Simulation summary

[DD-PBE0 on HSE06 geometries] MgO (Fm-3m), interstitial O, charge +1, spin 1/2, about C2h symmetry, nucleus: Mg with 6 O at 1.94 to 2.17 Å, 1.95 Å from the atom with the most spin, mean of 4 alike (remark: the isotropic part lacks core polarization): isotropic hyperfine constant a(²⁵Mg) = 1.33 MHz, b(²⁵Mg) = (A∥ − a)/2 = -0.30 MHz